crystal	symmetry	case	method	strain energy Es [meV per atom]	half-trace of the in-plane stress tensor (compression negative) [GPa]
BeTe	F-43m	+3.6% biaxial strain in the (110) plane	SCAN	23.64	4.464